Computed values

## BeAs2 (C2/c), at 8 GPa
HSE results
V/N: 17 Å³/atom

## orthorhombic PtGeTe (Pca2<sub>1</sub>)
r²SCAN results
V/N: 21 Å³/atom

## In3Ga3PSb5 (Pmm2), -2.4% biaxial strain in the (001) plane
PET-MAD-S 1.6 (machine-learned potential) results
V/N: 24 Å³/atom

## tetragonal MoWO<sub>6</sub> (P4mm)
r²SCAN results
V/N: 14 Å³/atom

## cubic MnCo<sub>7</sub> (Fm-3m), +2% biaxial strain parallel to (001)
SevenNet-l3i5 (machine-learned potential) results
V/N: 11 Å³/atom

## orthorhombic Li<sub>2</sub>InNiF<sub>8</sub> (Cmmm), pressurized to 3 GPa
PET-OMat-S (machine-learned potential) results
V/N: 11 Å³/atom

## cubic HfFe<sub>5</sub> (F-43m), -2% biaxial strain parallel to (001)
PET-OMat-S (machine-learned potential) results
V/N: 13 Å³/atom

## trigonal IrRu<sub>4</sub>Ag<sub>3</sub> (P3m1)
GGA-PBEsol results
V/N: 15 Å³/atom

## NaCdSi (P4/nmm)
GGA-PBEsol results
V/N: 22 Å³/atom

## Mn5Fe2Ni7 (P4/mmm), +3.6% biaxial strain in the (001) plane
GGA-PBEsol results
V/N: 12 Å³/atom

## cubic silane (SiH<sub>4</sub>) (I-43m)
r2SCAN+rVV10 results
V/N: 13 Å³/atom

## D022 vanadium trialuminide (I4/mmm), -1% biaxial strain parallel to (110)
HSE results
V/N: 14 Å³/atom

## tetragonal GeSiO<sub>4</sub> (I4<sub>1</sub>md)
r²SCAN results
V/N: 9 Å³/atom

## HfTiO4 (Cmmm)
GGA-PBEsol results
V/N: 11 Å³/atom

## monoclinic WMo<sub>2</sub>Al<sub>8</sub> (C2/m)
GGA-PBEsol results
V/N: 15 Å³/atom

## Eu3MgPt4 (P4/mmm)
GGA-PBEsol results
V/N: 20 Å³/atom